First-principles data

Within r2SCAN, an In atom (neighbours O at 2.10, 2.15, 2.17, 2.25, 2.27 and 2.54 Å; nearest metal Ga at 3.00 Å; 3.88 Å from the defect) at an O vacancy holding one H (charge 0; as H on metal; the missing O was bonded to 1 In, 1 Ga and 1 Zn; nearest metals Ga at 1.8 Å, Zn at 2.1 Å, In at 2.5 Å, Zn at 2.7 Å and Zn at 3.2 Å) in amorphous InGaZnO4 (remark: not checked against measurements; a learned potential made the glass; it may ionize in a larger cell; this method's Ga and In couplings were 30 to 70% too small in two measured radicals; the isotropic part lacks core polarization; this form is never the stable one in HSE06) is found to have a Fermi contact term for ¹¹⁵In of 215 MHz, a principal value of A(¹¹⁵In) with the smallest magnitude of 211 MHz, an intermediate-magnitude principal value of the ¹¹⁵In hyperfine tensor of 212 MHz and a largest-magnitude eigenvalue of the In-115 hyperfine matrix of 223 MHz.

Within r²SCAN-D4/SMD//B3LYP-D4, Ge–Ge bond scission in Ge(GeH$_3$)(OH)$_2$-GeH$_3$ (Ge cluster model) by aqueous OH⁻ in the presence of N(CH$_3$)$_4$⁺ (extra explicit H2O: 3, etchant: 1 mol/L, preassociated, mechanism: associative) (remark: this method missed its lab check; the change with temperature is unreliable; ωB97M-V's barriers for Ge and SiGe are far above those from measured etch rates) is found to have a common logarithm of the transition-state theory (TST) rate per bond per second with 1 molar pre-associated etchant at 80 °C of 3.6.

Within r²SCAN with HSE06 band edges, C at the O position in corundum-type Ga$_2$O$_3$ (optimal growth conditions for doping, C at 0 eV and O at -3.34 eV on a chemical-potential scale where the pure elements are 0) (remark: not checked against measurements) is found to have a ΔE$_f$(q = +3) with the Fermi energy at the VBM of -3.21 eV, a ΔE$_f$(q = +2) with the Fermi energy at the VBM of -0.76 eV, a ΔE$_f$(q = +1) with the Fermi energy at the VBM of 2.05 eV, a ΔE$_f$(q = 0) with the Fermi energy at the VBM of 4.72 eV, a ΔE$_f$(q = -1) with the Fermi energy at the VBM of 7.54 eV and a ΔE$_f$(q = -2) with the Fermi energy at the VBM of 11.53 eV.

Within HSE06 ΔSCF on r²SCAN+rVV10 geometries, a surface O atom (bonded to Si, and to Si of the adsorbate; 0.4 Å below the adsorbate-free surface's top heavy atom) beside the adsorbed product of the step O-H* + SiH2(NHtBu)2 → O-SiH2(NHtBu)* + tBuNH2 on a-SiO$_2$ (4.1 OH/nm²) (areal coverage of 0.69 per square nanometer) (remark: its lab check passed, but had no case like this; one small patch, and a learned potential made the glass; the surface is metastable, as it has a lower form; the product may have lower forms) is found to have a binding energy E$_b$ of the oxygen 1s level with respect to the vacuum level of the surface without adsorbates (calibrated to one measured line) of 538.00 eV and an O 1s chemical shift referenced to the substrate's own O 1s line of -0.17 eV.

a 5-atom In cluster on Ru(0001), with a quarter layer of O in hcp hollows (2×2) (unreacted with the surface) was studied in PBEsol (remark: the same calculation in r2SCAN+rVV10 missed its lab check), where its energy of the heaped or upright form less the flat-lying form equals 0.69 eV.

an O vacancy in amorphous In-Ga-Zn oxide (In:Ga:Zn = 4:2:3) (23 sampled sites that can trap electrons, Fermi level at the conduction band minimum) was studied in r2SCAN (remark: a learned potential made the glass; not checked against measurements), where its percentage of sites with q = +2 as the lowest-energy charge state equals 91 % and its percentage of sites with q = 0 as the lowest-energy charge state equals 9 %.

Within RPBE//r²SCAN+rVV10, Cu(111) + 18.2 Cl/nm² (adsorbed on the bare surface) (simulation cell with a 0.66 nm² cross-section parallel to the surface) (remark: a rebuilt layer, which a real surface needn't reach; r2SCAN+rVV10 missed its lab check on level shifts; r2SCAN+rVV10's magnetism here may be an artefact) is found to have a φ of 5.68 eV and a work-function difference, modified minus unmodified surface of 1.02 eV.

Within CCSD(T)//ωB97X-D3(BJ), the gas-phase DEA reaction (SiH$_3$)$_2$O + e⁻ → SiH$_2$(OSiH$_3$) + H⁻ (remark: not checked against measurements) is found to have a minimum energy thermochemically required for the reaction at 0 K of 3.24 eV.

Within rev-vdW-DF2//r²SCAN+rVV10, the reaction BuSH → SBu* + H* (by S-H scission; BuSH = butanethiol) on CoSi$_2$(111) (bare, Si-Co-Si termination) (cell footprint 1.10 nm²) (remark: r2SCAN+rVV10 missed its lab check on barriers) is found to have a surface reaction barrier starting from the adsorbed state of 0.45 eV and an apparent activation energy relative to the separated reactants of -0.66 eV.

Within HSE06, polar orthorhombic (Pca21) ZrO2 with Nd on 6.25% of the cation sites and compensating vacancies on 1.56% of the O sites (stress-free, one quasi-random Zr30Nd2O63 cell) (remark: not checked against measurements) is found to have a lattice constant a of 5.294 angstrom, a cell length b of 5.082 angstrom and a cell length c of 5.122 angstrom.

The reaction Mo(C6H6)2 → C12H11Mo* + H* (by C-H scission) on Co (0001), bare (10 Pa gas pressure, 0.84 nm² cell) was studied in transition-state theory on optB88-vdW//r²SCAN+rVV10 (remark: r2SCAN+rVV10 missed its lab check on sticking probabilities; a higher saddle may lie on the way; crowded by its periodic images; the adsorbed molecule has a nearly broken bond), where its Arrhenius activation energy at 250 °C, relative to the adsorbed state equals 0.86 eV and its log10 of the rate constant from the adsorbed state in s⁻¹ at 250 °C equals 4.2.

the elementary step N$_2$H$_4$* + F* → NH$_2$NH* + HF* on Mo(321) was studied in r²SCAN+rVV10//rev-vdW-DF2 (remark: not checked against measurements), where its reaction energy with each species adsorbed separately equals 1.12 eV.

Within r²SCAN+rVV10, P42/nmc ZrO$_2$ containing 12.5 cation% Al, 6.25 cation% Si and compensating vacancies on 3.12% of O sites (fully relaxed, single Zr$_{26}$Al$_4$Si$_2$O$_{62}$ SQS) (remark: not checked against measurements) is found to have a minimum pseudocubic lattice parameter of 5.008 angstrom, an intermediate axis length of the pseudocubic unit cell of 5.022 angstrom and a largest pseudocubic lattice parameter of 5.177 angstrom.

Si(OH)$_3$-NHSiF$_3$ (silicon nitride cluster model) + HF in water at the first intermediate of Si-N cleavage (3 further explicit waters, etchant at 1 mol/L, associative path; at this point: adduct) was studied in B3LYP-D4/C-PCM, where its silicon–nitrogen separation along the bond to the leaving group equals 1.754 angstrom, its interatomic distance between Si and F in the new bond equals 1.767 angstrom and its angle between the newly formed bond and the leaving-group bond equals 86 °.

a wurtzite AlN(0001) capacitor with B-terminated TiB$_2$(0001) electrodes under short-circuit boundary conditions (film thickness 8 cation planes, AlB$_2$-structured TiB$_2$ strained in-plane to match the film, atomically sharp interfaces, single-domain state) was studied in r²SCAN+rVV10 (remark: this method missed its lab check; includes any change in the interface's bonding), where its switching-induced shift of the electron injection barrier (P away from minus toward the electrode) equals -1.22 eV, its change in electron Schottky barrier height on polarization reversal, scaled to a thick film (P away from minus toward the electrode) equals -1.17 eV and its λ$_{eff}$ of the electrode/film interface equals -0.038 angstrom.

the aqueous cleavage of the Si-Si bond of Si(SiH3)(OH)2-SiH3 (a cluster model of silicon) by H3PO4 (3 further explicit waters, etchant at 1 mol/L, direct path with no adduct) was studied in ωB97M-V/SMD//B3LYP-D4 (remark: this method missed its lab check), where its Δ‡G at 25 °C (greatest increase from the reactants or any preceding local minimum) equals 92.1 kJ/mol, its log10 of the Eyring rate constant per bond (s⁻¹) at 25 °C and 1 M etchant equals -3.3 and its dilute-limit log k at 25 °C (k = second-order Eyring rate constant per bond in M⁻¹ s⁻¹) equals -3.3.

The reaction 2 As (top layer) → As2(g) + a dimer vacancy (desorption of a group V dimer) at the two atoms of one dimer (bare As and bare As) on clean Si(001)-(2×1) under +3.0% biaxial strain (cell cross-section 2.51 nm² parallel to the surface) was studied in RPBE//r²SCAN+rVV10 (remark: not checked against measurements), where its energy of reaction to the separated products equals 4.18 eV.

Within HSE06-D3(BJ)//r²SCAN+rVV10, the reaction [C2H5O]* + Ru(tmm)(CO)3 → [C2H5O]Ru(tmm)(CO)2* + CO (Ru(tmm)(CO)3 = tricarbonyl(trimethylenemethane)ruthenium) at a full inhibitor layer of ethanol (bound by EtOH + OH* → C2H5O* + H2O; 4.1 per nm²) on amorphous TiO2 with 4.1 OH per nm² (1.46 nm² cell) (remark: not checked against measurements; one patch of a glass that a learned potential made; the separated products may be too high) is found to have a ΔE$_{rxn}$ (separated reactants → separated products) of 0.71 eV.

free-standing monolayer 1T-PtSe$_2$ with one Pt vacancy and one adsorbed Co atom was studied in RPBE on r²SCAN+rVV10 geometries (remark: the same calculation in r2SCAN+rVV10 missed its lab check; a much deeper state that heals the lattice may be missing; a lower state that displaces an atom of the sheet isn't counted), where its E$_{sheet}$ + E$_{free}$ atom − E$_{sheet}$+atom at the most stable site equals 4.39 eV and its lowest-energy-site energy with respect to an adatom on the pristine monolayer equals -2.71 eV.

initially unpassivated RuAl(110) with sulfur adsorbed to an areal density of 12.0 atoms/nm² (simulation cell with a 1.00 nm² cross-section parallel to the surface) was studied in r²SCAN+rVV10 (remark: a rebuilt layer, which a real surface needn't reach; from a provisional projection; r2SCAN+rVV10's magnetism here may be an artefact), where its ⟨ICOHP⟩ of S–Al bonds, added S bound to 2 Al equals -6.56 eV and its mean S-Al bond order (ICOBI) for added S bonded to 2 Al equals 0.95.

Within transition-state theory on optB88-vdW//r²SCAN+rVV10, the reaction NH2* + aniline → NHPh* + NH3 on amorphous Si$_2$N$_2$O slab bearing NH$_2$ (1.7 nm⁻²), OH (3.4 nm⁻²) and NH (3.4 nm⁻²) (10 Pa gas pressure, 1.18 nm² cell) (remark: not checked against measurements; its edge-sharing tetrahedra may be unusually reactive; one patch of a glass that a learned potential made; the slab has a lower form) is found to have a −k$_B$ d ln k$_{des}$/d(1/T) of the gaseous product at 250 °C of 0.32 eV and a log10 of the desorption rate constant of the gaseous product in s⁻¹ at 250 °C of 11.8.

A free-standing 0.84 nm thick (001) film of NiSi [Pnma] (12 atomic layers, both faces Si-terminated and cut 0.59 Å above the next Ni layer, with 5.9 Cl atoms/nm² adsorbed in an ordered layer on the top face) was studied in PBEsol on rescaled r²SCAN geometries, where its electronic density of states D(E$_F$) per atom of the conducting material equals 0.416 states/(eV atom).

A surface Mg atom (bonded to 5 O, and to Cl of the adsorbate; 0.1 Å above the adsorbate-free surface's top heavy atom; one of 4 alike) beside intact adsorbed SiCl4 on clean (100) surface of MgO (areal coverage of 0.71 per square nanometer) was studied in PBEsol ΔSCF on r²SCAN+rVV10 geometries (remark: its lab check passed, but had no case like this; its calibration, in a metal, may not carry over; a bond of the surface opens), where its binding energy E$_b$ of the magnesium 2p3/2 level with respect to the vacuum level of the surface without adsorbates (calibrated to one measured line) equals 53.85 eV.

Within r²SCAN+rVV10, the reaction SrH* + F* → Sr vacancy + SrHF(g) at a top Sr atom (originally bonded to 7 F) on SrF$_2$ surface with (111) orientation (simulation cell with a 1.29 nm² cross-section parallel to the surface) (remark: not checked against measurements) is found to have an energy cost of releasing the etch product from the surface into the gas phase of 6.55 eV.